| formula | functional | polaron self-trapping energy [eV] | hopping energy barrier ΔE_hop [eV] | optical depth of the localised level [eV] |
|---|---|---|---|---|
| hole polaron in MgO strained by +0.2% and +2% | PBEsol with a tuned U | 0.339 | 0.418 | 1.95 |